CSe2 (Pa-3) by MS0 (remark: doubtful: it includes the strain energy of another functional's geometry) -> energy relative to the Pbcn structure -6.96 meV/atom
anatase-type ZrO2 (I41/amd) by MACE-MPA-0 (machine-learned potential) -> energy relative to the Pbcn structure -7.94 meV/atom